Computed values

At the PBEsol ΔSCF on r2SCAN geometries level, an Y dopant on a Ga site ($\mathrm{Y_{Ga}}$) in CuAu-type As$_{2}$GaIn (In and Ga in alternate (001) planes (the real alloy is mostly random), charge 0, atom: As with 1 Ga at 2.44 Å, 2 In at 2.61 Å and 1 Y at 2.75 Å, 2.7 Å from the defect) (remark: such values missed their lab check; one k-point can split like atoms by about 0.3 eV) shows a core-level As 3d binding-energy shift (relative to the perfect crystal) of -0.33 eV.
At the PBEsol ΔSCF on r2SCAN geometries level, the B-H pair ($\mathrm{B_{Ga}}$–$\mathrm{H_{i}}$) in AsGa (charge +1, atom: As with 1 H at 1.54 Å, 1 B at 2.14 Å and 2 Ga at 2.53 Å, 1.5 Å from the defect) (remark: such values missed their lab check; one k-point can split like atoms by about 0.3 eV) shows a core-level As 3d binding-energy shift (relative to the perfect crystal) of 0.97 eV.
At the r2SCAN ΔSCF level, As on Si's site next to F on O's site in alpha-quartz SiO2 (space group P3221) (charge -2, atom: As with 2 O at 1.83 Å and 1 Si at 2.50 Å, part of the defect) (remark: such values missed their lab check) shows a core-level As 3d binding-energy shift (relative to As on Si's site at charge +1) of -6.29 eV, an initial-state part of the As 3d shift (relative to As on Si's site at charge +1) of -6.46 eV and a final-state (screening) part of the As 3d shift (relative to As on Si's site at charge +1) of 0.17 eV.
According to r2SCAN ΔSCF, the As-Si pair ($\mathrm{As_{Ge}}$–$\mathrm{Si_{Ge}}$) in Ge (at the measured lattice, charge +1, atom: As with 1 Si at 2.43 Å and 3 Ge at 2.50 Å, part of the defect) (remark: such values missed their lab check; one k-point can split like atoms by about 0.3 eV) has a core-level As 3d binding-energy shift (relative to As on Ge's site at charge +1) of 0.04 eV, an initial-state part of the As 3d shift (relative to As on Ge's site at charge +1) of 0.02 eV and a final-state (screening) part of the As 3d shift (relative to As on Ge's site at charge +1) of 0.02 eV.
According to PBEsol ΔSCF on r2SCAN geometries, the As-As pair ($\mathrm{As_{N}}$–$\mathrm{As_{N}}$) in GaN (charge +2, atom: As with 4 Ga at 2.31 to 2.49 Å and 1 As at 2.55 Å, part of the defect) (remark: such values missed their lab check; less sure, as charge may have moved towards the hole) has a core-level As 3d binding-energy shift (relative to As on Ga's site at charge +2) of -2.92 eV.
According to PBEsol ΔSCF on r2SCAN geometries, an aluminum–arsenic divacancy ($\mathrm{V_{Al}}$–$\mathrm{V_{As}}$) in AlAs (charge -2, atom: As with 3 Al at 2.40 to 2.42 Å, 2.2 Å from the defect) (remark: such values missed their lab check) has a core-level As 3d binding-energy shift (relative to the perfect crystal) of -1.37 eV.
According to PBEsol ΔSCF on r2SCAN geometries, a Sb dopant on a B site ($\mathrm{Sb_{B}}$) in c-AsB (charge +2, atom: As with 3 B at 2.05 Å and 1 Sb at 2.46 Å, 2.5 Å from the defect) (remark: such values missed their lab check) has a core-level As 3d binding-energy shift (relative to the perfect crystal) of 1.22 eV.
According to r2SCAN ΔSCF, As in an interstitial position ($\mathrm{As_{i}}$) in Si (charge +1, atom: As with 5 Si at 2.23 to 2.86 Å, part of the defect) (remark: such values missed their lab check; one k-point can split like atoms by about 0.3 eV) has a core-level As 3d binding-energy shift (relative to As on Si's site at charge +1) of -1.12 eV, an initial-state part of the As 3d shift (relative to As on Si's site at charge +1) of -1.03 eV and a final-state (screening) part of the As 3d shift (relative to As on Si's site at charge +1) of -0.09 eV.
At the r2SCAN ΔSCF on HSE06 geometries level, an As atom (bonded to 2 Ga at 2.48 Å and 2 In at 2.62 to 2.63 Å; 7.9 Å into the In0.5Ga0.5As from the interface) in a stack of Al2O3 on cation-terminated In0.5Ga0.5As(001) (remark: atoms' shifts narrowly missed their lab check; one small model of the interface; the alloy is an ordered stand-in) shows a core-level As 3d binding-energy shift (relative to the mean line inside the In0.5Ga0.5As) of 0.01 eV.
According to HSE06 ΔSCF on r2SCAN geometries, the As-F pair ($\mathrm{As_{Ge}}$–$\mathrm{F_{O}}$) in rutile GeO$_{2}$ (space group P4$_{2}$/mnm, #136) (charge 0, atom: As with 5 O at 1.85 to 2.12 Å and 1 F at 2.31 Å, part of the defect) (remark: such values missed their lab check) has a core-level As 3d binding-energy shift (relative to As on Ge's site at charge +1) of -2.21 eV.
According to r2SCAN ΔSCF, an As dopant on an O site ($\mathrm{As_{O}}$) in beta-Ga$_{2}$O$_{3}$ (charge +1, on the O site with 3 Ga at 1.84 to 1.94 Å, atom: As with 1 O at 1.94 Å and 3 Ga at 2.28 to 2.29 Å, part of the defect) (remark: such values missed their lab check) has a core-level As 3d binding-energy shift (relative to As on Ga's site at charge +2) of -3.75 eV, an initial-state part of the As 3d shift (relative to As on Ga's site at charge +2) of -3.64 eV and a final-state (screening) part of the As 3d shift (relative to As on Ga's site at charge +2) of -0.11 eV.
At the r2SCAN ΔSCF on HSE06 geometries level, an As atom (bonded to 4 Ga at 2.46 to 2.54 Å; 1.7 Å into the GaAs from the interface) in a stack of Al$_{2}$O$_{3}$ film on the Ga-terminated GaAs(001) substrate (remark: atoms' shifts narrowly missed their lab check; one small model of the interface) shows a core-level As 3d binding-energy shift (relative to the mean line inside the GaAs) of 0.05 eV.
At the HSE06 ΔSCF level, an As atom (bonded to 4 Ga at 2.44 to 2.63 Å; 2.8 Å into the GaAs from the interface) in a stack of HfO$_{2}$ layer on the (110) surface of GaAs (remark: atoms' shifts narrowly missed their lab check; one small model of the interface) shows a core-level As 3d binding-energy shift (relative to the mean line inside the GaAs) of 0.01 eV.
According to HSE06 ΔSCF on r2SCAN geometries, As on Al's site in wurtzite AlN (space group P63mc) (charge 0, atom: As with 3 N at 1.93 to 1.94 Å, part of the defect) (remark: such values missed their lab check) has a core-level As 3d binding-energy shift (relative to As on Al's site at charge +2) of -2.55 eV.
According to PBEsol ΔSCF on r2SCAN geometries, an As dopant on a Zr site ($\mathrm{As_{Zr}}$) in monoclinic O$_{2}$Zr (charge -1, atom: As with 3 O at 1.82 to 1.86 Å, part of the defect) (remark: such values missed their lab check) has a core-level As 3d binding-energy shift (relative to As on Zr's site at charge +1) of -1.53 eV.
At the HSE06 ΔSCF level, an As atom (bonded to 2 Al at 2.48 Å and 2 In at 2.62 Å; 8.1 Å into the In0.5Al0.5As from the interface) in a stack of coherent epitaxial film of In$_{0.5}$Al$_{0.5}$As on the (001) surface of In$_{0.5}$Ga$_{0.5}$As (remark: atoms' shifts narrowly missed their lab check; one small model of the interface; the alloy is an ordered stand-in; includes this model's interface dipole) shows a core-level As 3d binding-energy shift (relative to the mean line inside the In0.5Ga0.5As) of -0.04 eV.
At the HSE06 ΔSCF on r2SCAN geometries level, an As dopant on an O site ($\mathrm{As_{O}}$) in m-HfO$_{2}$ (charge +1, on the O site with 3 Hf at 2.04 to 2.14 Å, atom: As with 2 O at 1.98 to 2.49 Å and 3 Hf at 2.50 to 2.61 Å, part of the defect) (remark: such values missed their lab check) shows a core-level As 3d binding-energy shift (relative to As on Hf's site at charge +1) of -4.15 eV.